Compound, System, Method, Remark, Magnitude of the vacuum-level offset between the two faces [eV]
"unsupported ultrathin film of alpha-phase Ga2O3 (corundum, R-3c) consisting of 10 cation layers parallel to (10-10)", "top and bottom surfaces each with 7 H2O added per 67 Å², Miller indices of the 5.0 × 5.0 × 13.4 Å cell", LDA on r2SCAN+rVV10 geometries, not checked against measurements; some molecules are loosely bound and turn easily; sensitive to the arrangement of H, 0.79